First-principles data

Calculations on Sr2NiWO6 (space group I4/m) (+1% uniaxial strain along [001]) with mBJ (remark: doubtful) yield a mh* (harmonic average over directions) of 0.815 m0.

Calculations on rock salt CsF with LDA yield a mh* (harmonic average over directions) of 1.536 m0.